DFT results

freestanding (110)-oriented monoclinic HfO₂ (P21/c) thin film with a thickness of 10 cation layers, pristine surface
functional: r2SCAN+rVV10
remark: not checked against measurements; the k-mesh can miss a band edge
average ionization potential of the two surfaces: 6.09 eV
mean electron affinity of the two faces: 1.77 eV
theoretical energy band gap (counting any surface states): 4.31 eV